r2SCAN+rVV10 predicts that one Al atom on free-standing monolayer 1T-HfS2 with two S vacancies, one in each face and as close as they can be (remark: not checked against measurements) has a trans-sheet penetration energy barrier measured from the as-landed position of 0.88 eV. PBEsol on r2SCAN geometries gives an extra Cu atom in amorphous GeO2 (Fermi level at mid-gap) (remark: not checked against measurements; a learned potential made the glass) a preferred charge state of 1 e. r2SCAN predicts that an In atom (bonded to 4 O; to 5 O without the defect; 2.63 Å from the defect) at an O vacancy (charge 0; the missing O was bonded to 3 In and 1 Ga; nearest metals In at 1.8 Å, Ga at 1.9 Å, In at 2.6 Å, In at 3.4 Å and In at 3.6 Å) in In-Ga-Zn oxide (amorphous, 2:1:1 metal atomic ratio) (remark: not checked against measurements; a learned potential made the glass; with the core hole its sign may differ) has an initial-state indium 1s core-electron binding energy minus its mean value in the film without defects of -0.02 eV and an initial-state ΔBE(In 1s) vs. the same atom without the defect of 0.19 eV. r2SCAN-D4//ωB97X-D3(BJ) predicts that an intermediate of the gas-phase reaction HfCpCl3 + SiH3OSiOSiH3 → Hf(SiCl(OSiH3)2)CpCl2 (singlet, with both the old and the new bonds; second reactant: a molecular model of a twofold Si, which is a silylene; surface modeled: silica) (remark: not checked against measurements) has an enthalpy relative to the separated reactants at 298 K of -68.7 kJ mol⁻¹. r2SCAN+rVV10 predicts that the etch step (*Si)2(*SiH)Si(NH2) + H2O(g) + H2O(g) → (*Si)2(*SiH)Si(OH) + H2O(g) + NH3(g) (H2O replacing NH2, with a second H2O as the proton's relay) on Si(100)-(2×1) fully covered by NH2–Si–Si–H dimers, all oriented the same way within the row (1.18 nm² cell) (remark: its k-points omit Γ, so the gap may be too wide) has a position of the slab's highest filled level prior to reaction, with the vacuum level set to zero of -4.54 eV, a vacuum-aligned LUMO level of the starting slab of -3.02 eV, a highest occupied orbital energy ε_HOMO of the slab relative to E_vac (post-step, any volatile product removed) of -4.54 eV and an E_LUMO − E_vac of the slab (after the step, any gaseous product desorbed) of -2.99 eV. harmonic transition-state theory on rev-vdW-DF2 gives CH3C(CH2)CH2(ads) → CH3C(CH)CH2(ads) + H(ads) on the Mo(321) surface (remark: this method missed its lab check on barriers) a log10(k1/s⁻¹), forward step, T = 200 °C of 5.5, a log10(k1/s⁻¹), forward step, T = 300 °C of 6.7, a log10(k1/s⁻¹), forward step, T = 400 °C of 7.6 and a log10 of the site-normalized backward rate constant in s⁻¹ at unit coverages, 300 °C of 3.3. DD-PBE0 on HSE06 geometries predicts that an O interstitial in α-quartz silica (space group P3221, #154) (charge -1, spin 1/2, about C1 symmetry, nucleus: O with 2 Si at 1.60 Å, 2.73 Å from the atom with the most spin) has a ¹⁷O Fermi contact term of -6.35 MHz, an A_dip(¹⁷O) (A∥ = A_iso + 2A_dip) of -1.59 MHz, a CQ(¹⁷O) of -5.76 MHz and an atomic spin population (Voronoi partitioning) of 0.008 electrons. r2SCAN + T-matrix and Boltzmann transport gives the F interstitial in zinc blende silicon carbide (charge -1, no free-carrier scattering, 1e20 defects/cm³) (remark: this method missed its lab check on dopants that give free carriers; the defect's scattering is probably a little low; may not be converged in the phonon mesh) a lattice thermal conductivity κL at 300 K with the defect modeled as a massless force-constant perturbation of 364 W/m·K. harmonic transition-state theory on r2SCAN+rVV10//rev-vdW-DF2 gives the reaction WBr5* + Al* → WBr4* + AlBr* on the W(110) surface (remark: the same calculation in rev-vdW-DF2 missed its lab check on barriers; the saddle has no imaginary mode on a rigid slab; close to its periodic image, so may depend on the cell's size; further bonds break past the saddle) a log10 of the site-normalized backward rate constant in s⁻¹ at unit coverages, 300 °C of 5.1. CCSD(T)//ωB97X-D3(BJ) gives the gas-phase dissociative electron attachment e⁻ + InH(NH2) → InH⁻ + NH2 (remark: not checked against measurements) a thermodynamic threshold (T = 0 K) of 1.32 eV. HSE06 (partly with r2SCAN force constants) + T-matrix and Boltzmann transport gives Be on Al's site in α-Al2O3 (space group R-3c) (charge -1, Be relaxed off the site, no free-carrier scattering, 1e20 defects/cm³) (remark: the same calculation in r2SCAN missed its lab check on dopants that give free carriers; the defect's scattering is probably a little low) a mean phonon-defect scattering rate τ⁻¹ at 2 THz from the force-constant perturbation VK alone of 0.25 ns⁻¹, a mean phonon-defect scattering rate τ⁻¹ at 3 THz from the force-constant perturbation VK alone of 1.8 ns⁻¹, a mean phonon-defect scattering rate τ⁻¹ at 4 THz from the force-constant perturbation VK alone of 66 ns⁻¹, a mean phonon-defect scattering rate τ⁻¹ at 6 THz from the force-constant perturbation VK alone of 42 ns⁻¹, a mean phonon-defect scattering rate τ⁻¹ at 8 THz from the force-constant perturbation VK alone of 65 ns⁻¹ and a mean phonon-defect scattering rate τ⁻¹ at 12 THz from the force-constant perturbation VK alone of 94 ns⁻¹. ωB97M-V/C-PCM//B3LYP-D4 gives the aqueous cleavage of the Ge-O bond of Ge(OH)3-OH by H2O2 (keeping its O-O bond) (3 further explicit waters, etchant at 1 mol/L, associative path) (remark: this method missed its lab check; the change with temperature is unreliable) a base-10 logarithm of the per-bond Eyring rate in s⁻¹ at 80 °C and an etchant concentration of 1 mol L⁻¹ of 1.0.